Computed values

RPBE//rev-vdW-DF2 gives the reaction PH* → H* + P* on Al-terminated NiAl(100) (remark: not checked against measurements) a ΔE_rxn (species adsorbed separately) of -0.60 eV.
rev-vdW-DF2 gives the surface reaction PtF6(ads) + Si(CH3)3(ads) → PtF5(ads) + SiF(CH3)3(ads) on Pt(111) (remark: this method puts whole depositions too far uphill) a ΔE_rxn (species adsorbed separately) of -1.30 eV.
RPBE//rev-vdW-DF2 predicts that the reaction HfHCpCl2* → HfHCpCl* + Cl* on Hf/N-terminated HfN(100) (remark: this method puts whole depositions too far uphill) has a ΔE_rxn (species adsorbed separately) of -0.07 eV.
RPBE//rev-vdW-DF2 gives dissociation of adsorbed CHCHC into adsorbed CHC and CH on the Al-terminated (110) surface of D0₂₃ ZrAl3 (remark: not checked against measurements) a ΔE_rxn (species adsorbed separately) of 0.64 eV.
rev-vdW-DF2 gives the CH3C(O)O* + O* → CH2C(O)O* + OH* step on the (100) surface of Ir (remark: not checked against measurements) a ΔE_rxn (species adsorbed separately) of -0.11 eV.
r²SCAN+rVV10 predicts that the reaction Si-OH + H2S → Si-SH + H2O of one molecule with one Si-OH bond in amorphous SiO2 containing one OH for every six silicon atoms (simulated as Si36O75H6) (scission of one typical 1.61 Å bond, first shell of attacked Si: 4 O, of departing O: 1 H + 1 Si, O-centered angle involving this bond 117°) (remark: this method missed its lab check on reaction energies; the glass is a bond-switching model) has a reaction energy (relative to the gas-phase molecule and pristine glass, by-product in the gas phase, negative if exothermic) of 0.78 eV.
RPBE//rev-vdW-DF2 gives the fragmentation of the cyclic adsorbate C(CH2CH3)(SiI)CHCHCHCH into ethyl-Cp and SiI adspecies on the cobalt/silicon-terminated (110) facet of CoSi2 (remark: not checked against measurements) a ΔE_rxn (species adsorbed separately) of -0.63 eV.
r²SCAN+rVV10//rev-vdW-DF2 gives the dissociation of adsorbed CH3CH into adsorbed CH2CH and H on Rh(100) (remark: not checked against measurements) a ΔE_rxn (species adsorbed separately) of -0.37 eV.
optB88-vdW//rev-vdW-DF2 gives the NH3* + F* → NH2* + HF* step on the (110) surface of RuAl with mixed Al/Ru termination (remark: not checked against measurements) a ΔE_rxn (species adsorbed separately) of 1.13 eV.
RPBE//rev-vdW-DF2 predicts that the reaction Co(tmeda)* → Co(CH3N(CH2)CH2CH2N(CH3)CH3)* + H* on Al/Co-terminated CoAl(110) precovered with 5.5 AlCl per nm² (0.91 nm² cell, tmeda: tetramethylethylenediamine) (remark: this method puts whole depositions too far uphill; an adsorbed state may be short-lived) has a ΔE_rxn (species adsorbed separately) of 1.05 eV.
optB88-vdW//rev-vdW-DF2 gives HCOOH(ads) → HCOO(ads) + H(ads) on Ru(0001) with 1.3 nm⁻² of preadsorbed hexafluoroacetylacetonate (1.59 nm² cell, hfac: hexafluoroacetylacetonate) (remark: not checked against measurements; an adsorbed state may be short-lived) a ΔE_rxn (species adsorbed separately) of -0.85 eV.
rev-vdW-DF2 gives CHC* → C2* + H* on θ-CuAl2(101) (Al/Cu-terminated) (remark: not checked against measurements; the surface itself rearranges) a ΔE_rxn (species adsorbed separately) of 0.51 eV.
r²SCAN+rVV10//rev-vdW-DF2 predicts that the dissociation of adsorbed HCOOH into adsorbed COOH and H on Mo(110) at an EtCp precoverage of 2.3 nm⁻² (slab cell with a surface area of 1.75 nm²) (remark: not checked against measurements) has a ΔE_rxn (species adsorbed separately) of -0.54 eV.
r²SCAN+rVV10 gives the reaction Al-O + HF → Al-F + H-O of one molecule with one Al-O bond in LaAlO3 in the amorphous state (for a representative 1.79 Å bond between the Al under attack (bound to 4 O) and the leaving-group O (bound to 2 Al and 1 La, at 93° and 126° to the bond)) (remark: this method missed its lab check on reaction energies; a learned potential made the glass; other bonds change too; the search is unsure in glasses with a metal; the molecule falls apart with no barrier; the attacked bond doesn't fully break; includes a lasting rearrangement of the glass) an energy of the product minus that of the free molecule plus the empty glass of -0.83 eV.
optB88-vdW//rev-vdW-DF2 gives the reaction Mo(N(CH3)2)* + H* → Mo* + HN(CH3)2* on Mo/Si-terminated tetragonal MoSi2(110) (remark: this method puts whole depositions too far uphill) a ΔE_rxn (species adsorbed separately) of 0.30 eV.
r²SCAN+rVV10 gives the ligand transfer Cl* + SiI(CH3)3 → I* + SiCl(CH3)3, which hands I to a top Hf atom (originally bonded to 4 O and 3 Cl) on chlorinated m-HfO2(-111) with 9.2 Cl/nm² (1.31 nm² slab cell) (remark: not checked against measurements; a far lower form of the product probably exists; includes the strain of a crowded layer) an energy change of reaction, separated reactants to products after desorption of 0.15 eV and an E(adsorbed products) − E(separated reactants) of 1.68 eV.
HSE06-D3(BJ)//r²SCAN+rVV10 predicts that the etch step (*Si)2Si(OH)2 + OH(g) → (*Si)Si(OH)3 + *Si• (OH• breaking the Si-Si back bond; once the site has reacted with 1 H2O) on mono-H-terminated Si(111), one H per top-layer Si (1.15 nm² slab cell) (remark: not checked against measurements; its electronic state is in doubt) has a reaction energy relative to the separated reactants, at the most favorable site found of -2.83 eV.
rev-vdW-DF2//r²SCAN+rVV10 gives the etch step *Zn + *SH + HF(g) + H2O(g) → *Zn-F + H2O(g) + H2S(g) (HF turning SH into H2S, with H2O as the proton's relay) on zinc-blende ZnS(110) with one H2S per top-layer Zn, one third dissociated into SH and H (1.22 nm² slab cell) (remark: not checked against measurements; the product is barely a minimum; the reference surface relaxed to a lower form) an E(adsorbed products) − E(separated reactants) of -0.02 eV.
r²SCAN+rVV10//rev-vdW-DF2 predicts that the reaction between adsorbed Al(CH3CH(CH2)CH3)2 and adsorbed NiCl2 yielding Al(CH3CH(CH2)CH3)2Cl and NiCl adsorbates on aluminum-terminated Ni2Al3(10-11) (remark: this method puts whole depositions too far uphill) has a ΔE_rxn (species adsorbed separately) of 0.11 eV.
RPBE//r²SCAN+rVV10 gives the etch step *TiBr3 + HBr(g) → *TiBr3-Br + H (on 1 O), where Br is shared with Ti (HBr splitting its H-Br bond; once the site has reacted with 3 HBr) on bare anatase TiO2 (001) slab (1.28 nm² slab cell) (remark: not checked against measurements; other bonds change too; the product isn't quite the equation's; the surface is metastable, as it has a lower form) a ΔE_rxn (separated reactants → product) of -0.33 eV.
HSE06-D3(BJ)//r²SCAN+rVV10 predicts that the reaction AlMe3 → AlMe2* + Me* (dissociative adsorption) on bare Cu2O(111) (A_cell = 1.24 nm²) (remark: not checked against measurements; the reference surface relaxed to a lower form) has a product energy relative to the isolated reactants of -3.09 eV.
r²SCAN+rVV10//rev-vdW-DF2 gives the TiI4* + H* → TiI3* + HI* step on the (0001) surface of Ti5Si3 with mixed Si/Ti termination (remark: this method puts whole depositions too far uphill; run without spin, with rev-vdW-DF2's change with spin added; the program warned about an electronic state) a ΔE_rxn (species adsorbed separately) of 1.37 eV.
ωB97M-V//r²SCAN+rVV10 gives the reaction H2O(g) → OH* + H* (dissociative adsorption) at two atoms of one trimer (bare As and bare As) on bare GaAs(111)B-(2×2) (in-plane supercell area 1.66 nm²) (remark: not checked against measurements; other bonds change too) a reaction energy ΔE, separated reactants → product of 1.88 eV.
rev-vdW-DF2 gives the surface reaction SiICH3* → CH3* + SiI* on C54 TiSi2(131) (Si/Ti termination, a < b < c setting) (remark: not checked against measurements) a ΔE_rxn (species adsorbed separately) of -0.32 eV.
r²SCAN+rVV10//rev-vdW-DF2 gives the reaction SiH3CH3* → CH3* + SiH3* on Si-terminated HfSi(210) (axes b < c < a) (remark: not checked against measurements) a ΔE_rxn (species adsorbed separately) of 0.51 eV.
rev-vdW-DF2 predicts that the reaction CH3CHCH* → CH3CCH* + H* on Si-terminated Mo5Si3(110) (remark: not checked against measurements) has a ΔE_rxn (species adsorbed separately) of -0.42 eV.
rev-vdW-DF2 gives Si3H8* → SiH3SiHSiH3* + H* on Ni/Si-terminated NiSi(111) with 1.7 preadsorbed CH2CHCH2 per nm² (slab cell with a surface area of 1.16 nm²) (remark: not checked against measurements) a ΔE_rxn (species adsorbed separately) of -1.30 eV.
ωB97M-V//r²SCAN+rVV10 with a CCSD(T) cluster correction gives the reaction O-AlMe(OiPr)* + OH → O-Al(OH)(OiPr)* + Me (ligand's substitution by a radical; following O-H* + AlMe2(OiPr) → O-AlMe(OiPr)* + CH4; the grafted Al is bonded to one O and one OH of the surface) on α-cristobalite SiO2(101) with 4.9 single Si-OH groups per nm² (in-plane supercell area 1.63 nm²) (remark: not checked against measurements) an energy change on going from the separated reactants to the separated products of -2.04 eV, a reaction energy excluding product desorption (separated reactants to adsorbed products) of -2.32 eV and a ΔE_des of the gaseous product of 0.28 eV.
ωB97M-V//r²SCAN+rVV10 gives the ligand transfer F* + AlCl(CH3)2 → Cl* + AlF(CH3)2, which hands Cl to the added Zn atom (originally bonded to 5 F) on ZnF2(110) with one added ZnF2 unit (1.65 nm² cell) (remark: not checked against measurements; the product has a lower form) an energy change of reaction, separated reactants to products after desorption of -0.30 eV and an energy change on desorption of the gaseous product of 2.13 eV.
rev-vdW-DF2 on r²SCAN+rVV10 geometries predicts that the reaction W-O + NH3 → W-NH2 + H-O of one molecule with one W-O bond in WO3 in the amorphous state (W–O bond length 1.69 Å (typical site), attacked W coordination 6 O, leaving O coordination 1 W) (remark: the same calculation in r2SCAN+rVV10 missed its lab check on reaction energies; a learned potential made the glass; its cells are open ones, with large voids; the search is unsure in glasses with a metal; the attacked bond doesn't fully break) has an energy of the product minus that of the free molecule plus the empty glass of 0.16 eV.
rev-vdW-DF2//r²SCAN+rVV10 gives the reaction CoCp(CO)2 → Co(C5H5)(CO)* + CO* (dissociative adsorption) on clean copper (100) surface (in-plane supercell area 1.01 nm²) (remark: not checked against measurements) a reaction energy ΔE, separated reactants → product of -1.39 eV.
rev-vdW-DF2//r²SCAN+rVV10 predicts that the reaction AsH* → As* + H* (decomposition of an adsorbed fragment; the group's H moves to a surface Si atom that is two bonds from its site) bridging the two atoms of one dimer (Si and Si) on otherwise clean Si0.5Ge0.5(001)-(2×1) coherently strained to Si (−2.0% strain) (in-plane supercell area 2.36 nm²) (remark: not checked against measurements; one random arrangement of the alloy) has a reaction energy, E(products) − E(reactants) of -0.07 eV.